Simulation summary

[Co(C4H4O5)(H2O)3](aq), octahedral, quartet, ligand bound by 1 alcohol OH and 2 carboxyl O, protonated at coordinated alcohol O; ligand, in any protonation state: L-malate
functional: ωB97M-V/SMD//B3LYP-D4 with 12 explicit outer waters
total IAO charge of the explicit outer hydration shell: 0.06 e